r2SCAN+rVV10 predicts that the reaction P-O + H2O → P-OH + H-O of one molecule with one P-O bond in borophosphosilicate glass with three B and two P to 14 Si (modelled as Si28B6P4O75) (at one 1.56 Å bond picked as typical, with the attacked P bonded to 4 O, and the leaving O to 1 P and 1 Si at an angle of 151° to the bond, at the transition state) (remark: the glass is a bond-switching model; other bonds change too; the highest of 2 saddles; the H passes by way of another atom; a higher saddle may lie on the way) has a Bader charge of the attacked P of 3.71 e, a Bader charge of the leaving O of -1.59 e, a Bader charge of the molecule's O of -1.26 e and a Bader charge of the transferred H of 0.64 e.